formula & symmetry & case & method & specific surface energy [J/m²] \\
\hline
WFeIr2 & Cmcm & (010) face & DFT (r2SCAN) & 2.44 \\